Computed values

Formula; Space group; Theory; Lowest zone-centre optic mode frequency (negative when imaginary) [1/cm]
YCuAg; C2/m; MACE-MPA-0 (machine-learned potential); 80.58